Al4Ir5Ge (space group P4/mmm, #123), -2% uniaxial deformation along [110]
functional: PBEsol
atomic volume: 13.6 Å³/atom

In5CuBa (space group P4/mmm, #123)
functional: MACE-MPA-0 (machine-learned potential)
atomic volume: 27.0 Å³/atom

Nb2W3Mo4 (space group P-3m1), -0.5% biaxial strain in the (0001) plane
functional: PBEsol
atomic volume: 15.8 Å³/atom

NiCoFe4 (space group P2/m, #10)
functional: PBEsol
atomic volume: 11.1 Å³/atom

B4P2NSb (space group P-4m2)
functional: TPSS
atomic volume: 11.6 Å³/atom

GaIn2NSb2 (space group P3m1, #156)
functional: LDA
atomic volume: 25.0 Å³/atom

Sc2Cd2O5 (space group R3m, #160)
functional: PBEsol
atomic volume: 13.8 Å³/atom

Zn2SnSiO6 (space group R3), +2.4% biaxial strain in the (11-20) plane
functional: PBEsol
atomic volume: 10.1 Å³/atom